DFT results

| crystal | case | method | distance from the Zn atom to its nearest neighbour, P (charge 0) [Å] | displacement of the Zn atom from the lattice site (charge 0) [Å] |
|---|---|---|---|---|
| cubic AlP | substitutional Zn on the Al site | DFT-r2SCAN | 2.33 | 0.18 |